At the r²SCAN level, V<sub>2</sub>MnSi<sub>6</sub> in C222 shows a D<sub>calc</sub> of 4.96 g/cm3, an E<sub>compound</sub> − E<sub>competing</sub> phases of 22 meV/atom, an atomization energy per atom of 4.88 eV/atom and a DOS at the Fermi level of 0.24 per eV per atom.